crystal, space group, case, method, remark, bulk modulus [GPa]
In4Ga3P3As4, R3m, -, PET-OMat-S (machine-learned potential), -, 56
hafnium zirconium oxide (Hf₂Zr₂O), P4/mmm, -, r²SCAN, -, 140
Ta2MoRe, Fm-3m, -, MACE-MPA-0 (machine-learned potential), -, 324
potassium tetrahydridozincate, I4/mmm, -, GGA-PBEsol, -, 25
Sc5NiAg4, P4/mmm, -, r²SCAN, -, 93
Ti₂MnFeIr₂Al₂, P-4m2, -, r²SCAN+rVV10, doubtful, 169
FeCo3Ni, Pmm2, -, MACE-MPA-0 (machine-learned potential), not the ground state, 171
Ru₄CuAl₅ intermetallic, P4/mmm, -, MACE-MPA-0 (machine-learned potential), -, 171
Pd2AuAgSn4, P-3m1, -, HSE, -, 89
CaLaSeS, P4mm, -, SevenNet-0 (machine-learned potential), -, 58
Mg₅Zn intermetallic, Amm2, -, PET-OMAD-S (machine-learned potential), -, 39
TiTaIrRu₅ intermetallic, Pmm2, with the lattice vectors of TiTaIrCo₅, GGA-PBEsol, -, 611
Sc₄NiPt₂Au intermetallic, R-3m, -, PET-OMat-S (machine-learned potential), -, 116
tin selenide (SnSe₃), P4/nmm, -, PET-OMat-S (machine-learned potential), -, 37
Ti2RuNiAs2, I-42d, -, MACE-MPA-0 (machine-learned potential), -, 163
CoCu₂Al₄ intermetallic, C2/m, -, MACE-MPA-0 (machine-learned potential), -, 116